Calculated properties

Task: estimate the vdW-DF-cx result for MgAsP [No. 33] (remark: doubtful: it includes the strain energy of another functional's geometry).
Answer: enthalpy of mixing ΔH_mix from the Pna21 end members MgP2 and MgAs2 28.98 meV/atom